Within r2SCAN+rVV10, the CdCuAgSiTe<sub>4</sub> (103) surface (I-4, tetragonal) (remark: may be polar) is found to have a surface energy of 0.50 J/m².